DFT results

| Formula | Symmetry | Case | Functional | Electron affinity [eV] |
|---|---|---|---|---|
| GeSiO4 | P2_1/c, no. 14 | (001) face, film 9.4 angstroms in thickness | SCAN | 4.40 |